Calculated properties

formula, symmetry, system, functional, remark, result
Ni2SnP, Pnma, "r2SCAN-relaxed structure, b < c < a", r2SCAN+SOC + Boltzmann transport with a constant relaxation time, the same calculation in r2SCAN missed its lab check on Hall coefficients for a constant mean free path; so anisotropic that a polycrystal's value can lie far from the mean, "normal Hall coefficient at 295 K (low field along a, negative for n-type conduction) 3.28 ×10⁻¹⁰ m³/C; weak-field ordinary Hall coefficient at 295 K with the magnetic field along the b axis 0.074 ×10⁻¹⁰ m³/C; low-field ordinary RH (295 K, H ∥ c) 2.35 ×10⁻¹⁰ m³/C; orientationally averaged weak-field ordinary Hall coefficient at 295 K 1.90 ×10⁻¹⁰ m³/C"
SrGa2H2, P-3m1, r2SCAN lattice parameters and atomic positions, r2SCAN+SOC + Boltzmann transport with a constant mean free path, "the same calculation in r2SCAN missed its lab check; its Fermi surface is small, so slight doping could change this greatly; the mean Hall coefficient's sign depends on the scattering that is assumed", "normal Hall coefficient at 295 K (low field along a, negative for n-type conduction) -139 ×10⁻¹⁰ m³/C; low-field ordinary RH (295 K, H ∥ c) 76.2 ×10⁻¹⁰ m³/C; orientationally averaged weak-field ordinary Hall coefficient at 295 K -67.3 ×10⁻¹⁰ m³/C"